At the HSE06@PBE level, MgHf2O5 (001) (#63) (10.4 Å thin film) shows an electron affinity (EA) of 1.50 eV. According to DFT (LDA), the (010) surface of MgCdZnTe3 (Imm2) (11.2 Å film) has an electron affinity (EA) of 3.82 eV. At the hybrid DFT (HSE06) level, ordered Ga0.2Al0.8P0.2As0.8 (010) (#44) (10.0 Å thin film) shows an electron affinity (EA) of 4.27 eV. According to HISS+SOC, BaHfSe3 (010) (#63) (10.7 Å thin film) has an electron affinity (EA) of 3.79 eV. At the DFT (r2SCAN) level, the (11-20) surface of CaHSBr (P63mc) (8.7 Å film) shows an electron affinity (EA) of 1.88 eV. According to hybrid DFT (HSE06), the (100) surface of CsRbBr2F2 (I4mm) (4.2 Å film) has an electron affinity (EA) of 1.94 eV. At the DFT (PBEsol) level, fluorite calcium fluoride (311) (4.9 Å thin film) shows an electron affinity (EA) of 1.32 eV. When ZnO (P63mc) is measured, the electron affinity is 4.3 eV (n-type). According to DFT (r2SCAN), zinc oxide (010) (#61) (9.6 Å thin film) has an electron affinity (EA) of 4.44 eV. According to HSE12, CuIrS2 (010) (#11) (12.5 Å thin film) has an electron affinity (EA) of 4.49 eV. At the hybrid DFT (HSE06) level, a slab cut parallel to the (010) plane of Sr2Zn3O5 (~8 Å thick, indexed on the ordered crystal's axes, outermost Zn replaced by Mg) shows an electron affinity (EA) of 1.92 eV. At the DFT (PBEsol) level, ordered Mg0.5Cd0.5Te (11-20) (#160) (11.4 Å thin film) shows an electron affinity (EA) of 3.71 eV. According to HSEsol, Pb4SnSe2Te3 (100) (#107) (6.7 Å thin film) has an electron affinity (EA) of 4.05 eV. According to r2SCAN+D3(BJ)-ATM, the (001) surface of Cs4RuO4 (I4/m) (5.9 Å film) (remark: not the ground state) has an electron affinity (EA) of 1.18 eV. At the hybrid DFT (HSE06) level, Bi2InS4Cl (010) (#12) (7.8 Å thin film) shows an electron affinity (EA) of 3.58 eV. According to HSE03, a 2D slab of HfPt2S3Se3 (#8) (1L) (remark: doubtful) has an electron affinity (EA) of 4.67 eV. At the DFT (r2SCAN) level, Pb4CdS5 (010) (#71) (11.7 Å thin film) shows an electron affinity (EA) of 3.00 eV.